Calculated properties

* cubic Y2O3 (space group Ia-3), Ge on Y's site next to a vacancy of O, charge -3, on the Y site with 6 O at 2.25 to 2.33 Å: DFT (r2SCAN) (remark: such values missed their lab check, which had only other elements) Y 3d E$_B$(defective) − E$_B$(pristine) in the initial-state picture for an atom 2.9 Å from the defect centre -0.56 eV, initial-state Y 3d ΔBE referenced to the defect-free host (1 atom, distance to defect center 3.0 Å, algebraic minimum over 2 nonequivalent sites at that distance) -0.78 eV, initial-state chemical shift of the yttrium 3d binding energy, referenced to the perfect lattice, for the atom with the higher value of 2 distinct kinds lying 3.0 Å from the centre of the defect -0.70 eV, Y 3d E$_B$(defective) − E$_B$(pristine) in the initial-state picture for an atom 3.5 Å from the defect centre -0.66 eV, Y 3d E$_B$(defective) − E$_B$(pristine) in the initial-state picture for an atom 3.6 Å from the defect centre -0.61 eV, Y 3d E$_B$(defective) − E$_B$(pristine) in the initial-state picture for an atom 4.0 Å from the defect centre -1.08 eV